LiBeB2N3 (Cm, no. 8)
functional: r2SCAN meta-GGA
net magnetization: 0.00 Bohr magnetons per atom

Cs3KHBr5 (P4mm, no. 99)
functional: r2SCAN+rVV10
net magnetization: 0.00 Bohr magnetons per atom

Ti3Co3BeB2 (P-62m, no. 189)
functional: r2SCAN meta-GGA
remark: the magnetic order is undecided
net magnetization: 0.06 Bohr magnetons per atom

K2TlBi2 (Pnma, no. 62)
functional: r2SCAN+rVV10
net magnetization: 0.00 Bohr magnetons per atom